Calculated properties

Calculations on a freestanding (111)-oriented Hf$_{0.5}$Zr$_{0.5}$O$_2$ thin film 5 cation layers thick, cut from the ferroelectric orthorhombic Pca2_1 phase (polar axis c, Hf and Zr in alternate planes, at -3% biaxial strain, with 1 × (OH⁻ added on the positive face and H⁺ added on the negative face) per 43 Å² cell) with r2SCAN+rVV10 (remark: not checked against measurements; sensitive to the arrangement of H; the k-mesh can miss a band edge) yield an electron affinity (from the bulk band edge, polarization's positive face) of 2.13 eV and an electron affinity (from the bulk band edge, polarization's negative face) of 2.06 eV.

Calculations on the reaction Si-O + H2O → Si-OH + H-O of one molecule with one Si-O bond in amorphous SiO2 (at one 1.62 Å bond picked as typical, with the attacked Si bonded to 4 O, and the leaving O to 2 Si at an angle of 128° to the bond) with transition-state theory on r2SCAN+rVV10 (remark: not checked against measurements; a learned potential made the glass; no tunnelling or back reaction) yield a log10 of the prefactor in s⁻¹ (including the zero-point term, 900 °C) of 12.3.

Calculations on SiN(CH$_3$)$_2$ on Mo(111) with optB88-vdW//rev-vdW-DF2 (remark: the same calculation in rev-vdW-DF2 missed its lab check) yield a formation energy (against CH4(g), NH3(g), SiH4(g) and H2(g)) of -0.85 eV.

With ωB97M-V/SMD//B3LYP-D4 with no outer waters, we obtain for aqueous [Cu(C5H7O2)(OH)]⁻ (T-shaped, singlet, ligand bound by 2 carbonyl O; ligand, in any protonation state: acetylacetonate) a HOMO energy of -7.701 eV, a LUMO energy (may be a diffuse state) of 0.901 eV, a continuum solvation energy of -272.5 kJ/mol and a dipole moment (about the center of mass) of 10.51 D.

Calculations on the gas-phase dissociative electron attachment e⁻ + SnF4(SMe2) → SnF3(SMe2)⁻ (as loosely held pieces) + F with B2GP-PLYP-D3(BJ)//ωB97X-D3(BJ) (remark: not checked against measurements) yield a thermochemical threshold energy at 0 K of 0.93 eV.

Calculations on the Si$_\text{Ga}$–N$_\text{O}$ center in beta-gallia (charge 0, on the O site with 4 Ga at 1.87 to 2.07 Å and the Ga site with 4 O at 1.84 to 1.87 Å, atom: O with 1 Si at 1.67 Å and 2 Ga at 2.04 Å, 1.7 Å from the defect) with HSE06 ΔSCF on r2SCAN geometries (remark: such values missed their lab check) yield a core-level O 1s binding-energy shift (relative to the same site in the perfect crystal) of 0.57 eV and a core-level O 1s binding-energy shift (relative to the mean over O's sites in the perfect crystal) of 0.34 eV.

Calculations on the Σ19 (32-50) twin boundary in WC-type TaN with r2SCAN (remark: not checked against measurements; a lower structure may exist) yield a work of separation of 4.32 J/m².

With RPBE-D3//r2SCAN+rVV10, we obtain for XeF$_2$ on an unsupported h-BN monolayer (coverage 0.74 per nm², reacted: split into Xe (unbound) and 2 × F (on B), 2 Xe-F bonds opened) (remark: not checked against measurements; other products may be lower) a reactive adsorption energy from the gas (negative if exothermic) of -0.47 eV.

Calculations on interstitial O in amorphous InGaZnO4 of low density (4.75 g/cm³) (mean over sites) with HSE06 (relaxed in HSE06) (remark: a learned potential made the glass; not checked against measurements, and a related check on crystals missed) yield an effective correlation energy U of -0.65 eV.

With HSE06 on r2SCAN geometries, we obtain for an O atom (bonded to 4 In; 3.39 Å from the defect) at interstitial H (charge -1; as H on metal; nearest metals In at 1.8 Å, In at 2.0 Å, In at 2.2 Å, In at 3.0 Å and In at 3.4 Å) in In$_2$O$_3$ in the amorphous phase (remark: such values missed their lab check; a learned potential made the glass; usually not the lowest form at this charge; includes a lasting rearrangement of the glass; the sign means little, as η is near 1) a quadrupole coupling C_Q of ¹⁷O of -2.24 MHz.

With rev-vdW-DF2//r2SCAN+rVV10, we obtain for the reaction [C2H3O2]* + HfCl4 → Cl* + [C2H3O2]HfCl3* at a full inhibitor layer of acetic acid (bound by AcOH → C2H3O2* + ½ H2; 6.7 per nm²), less one molecule per cell, on bare Cu(111) surface (1.48 nm² surface unit cell) (remark: not checked against measurements; a higher saddle may lie on the way; from a constrained structure, not a true saddle) a transition-state energy (relative to the separated reactants) of -1.32 eV and an activation barrier (from the adsorbed state) of 0.50 eV.

With B3LYP-D4/C-PCM, we obtain for the third transition state in the aqueous cleavage of the Si-O bond of Si(OH)3-OAl(OH)2(H2O) (a cluster model of a silicate of Al) by water (3 further explicit waters, in pure water, associative path; at this point: Si-O breaks) a Si-O distance (bond to the leaving group) of 2.283 Å and a magnitude of the imaginary frequency of 141 cm-1.

Calculations on the point defect Vac$_\text{Si}$ in orthorhombic titanium disilicide (TiSi$_2$) (Cmcm) (Si 4c site with nearest-neighbor Si at 2.51 Å) with r2SCAN + dilute-defect thermodynamics (remark: not checked against measurements) yield an effective formation energy at low temperature (stoichiometric crystal) of 1.19 eV.

With PBE0-D3(BJ)/SMD//B3LYP-D4, we obtain for the aqueous-phase reaction of F⁻ with Ge(SiH$_3$)(OH)$_2$-H (SiGe cluster model) that breaks the Ge-H bond (associative attack at 1 molar etchant, with 3 more water molecules included explicitly) (remark: this method missed its lab check; no saddle was found, so a constrained structure stands in for it; in ωB97M-V/SMD it lies below a neighboring minimum, so is no barrier from that side) a Gibbs energy of the second transition state relative to the separated reactants (Ge-H breaks, 25 °C) of 119.8 kJ/mol.

Calculations on the point defect W$_\text{Ge}$ in germanium-I with DD-RSH-CAM (remark: a charge may not be stable; a further charge may be stable; this method missed its lab check) yield a highest stable charge of 0.00 e and a lowest stable charge of -1 e.

With HSE06, we obtain for the point defect Fe$_\text{Hf}$ in m-hafnium dioxide (charge +1, spin 5/2, about C1 symmetry, nucleus: O with 1 Fe at 1.98 Å and 3 Hf at 2.18 to 2.46 Å, 1.98 Å from the atom with the most spin) a principal ¹⁷O hyperfine value (smallest in size) of -0.90 MHz, a principal ¹⁷O hyperfine value (middle in size) of -5.18 MHz, a principal ¹⁷O hyperfine value (largest in size) of -6.15 MHz and a core-polarization part of the isotropic ¹⁷O hyperfine coupling of 0.36 MHz.